Compound	Symmetry	Method	Result
In3AlSb4	P-43m	DFT (r2SCAN)	band gap's slope at 300 K -0.33 meV/K; band gap's zero point shift -42 meV; band gap's shift at 300 K -112 meV; band gap's change from 0 to 300 K -70 meV; mean electronic permittivity 13.30
FeSi4P4	P1	DFT (r2SCAN)	band gap's slope at 300 K -0.24 meV/K; band gap's zero point shift -78 meV; band gap's shift at 300 K -116 meV; band gap's change from 0 to 300 K -38 meV; mean electronic permittivity 14.70
O3SrZn2	#71	DFT (r2SCAN)	band gap's slope at 300 K -0.42 meV/K; band gap's zero point shift -350 meV; band gap's shift at 300 K -404 meV; band gap's change from 0 to 300 K -54 meV; mean electronic permittivity 4.10
fluorite CaF2	-	DFT (r2SCAN)	band gap's slope at 300 K (by vibrations at a fixed lattice) -1.28 meV/K; band gap's zero point shift (by vibrations at a fixed lattice) -723 meV; band gap's shift at 300 K (by vibrations at a fixed lattice) -912 meV
ordered Cd0.75Zn0.25S	#215	DFT (r2SCAN)	band gap's slope at 300 K (by vibrations at a fixed lattice) -0.36 meV/K; band gap's zero point shift (by vibrations at a fixed lattice) -91 meV; band gap's shift at 300 K (by vibrations at a fixed lattice) -165 meV
delafossite CuO2Sc	#166	DFT (r2SCAN)	band gap's slope at 300 K (by vibrations at a fixed lattice) -0.28 meV/K; band gap's zero point shift (by vibrations at a fixed lattice) -231 meV; band gap's shift at 300 K (by vibrations at a fixed lattice) -274 meV
BeCdGe2As4	I-4	DFT (r2SCAN)	band gap's slope at 300 K (by vibrations at a fixed lattice) -0.27 meV/K; band gap's zero point shift (by vibrations at a fixed lattice) -41 meV; band gap's shift at 300 K (by vibrations at a fixed lattice) -99 meV
Al2CO	#166	DFT (r2SCAN)	band gap's slope at 300 K (by thermal expansion) -0.05 meV/K; band gap's zero point shift (by thermal expansion) -39 meV; band gap's shift at 300 K (by thermal expansion) -45 meV
AlLiMo2O8	#2	DFT (r2SCAN)	band gap's slope at 300 K -1.43 meV/K; band gap's zero point shift -922 meV; band gap's shift at 300 K -1205 meV; band gap's change from 0 to 300 K -283 meV; mean electronic permittivity 3.40
CdMg2Te3	#9	DFT (r2SCAN)	band gap's slope at 300 K (by thermal expansion) -0.15 meV/K; band gap's zero point shift (by thermal expansion) -22 meV; band gap's shift at 300 K (by thermal expansion) -51 meV
B9MgN	#166	DFT (r2SCAN)	band gap's slope at 300 K (by vibrations at a fixed lattice) -0.35 meV/K; band gap's zero point shift (by vibrations at a fixed lattice) -198 meV; band gap's shift at 300 K (by vibrations at a fixed lattice) -258 meV